Calculated properties

Rb2TlBr3 (Immm) by TM (remark: doubtful: it includes the strain energy of another functional's geometry) → formation energy from the elements -1.59 eV per atom
TiIrZnGa (F-43m) by WC → calculated minimum vertical band gap 0.553 eV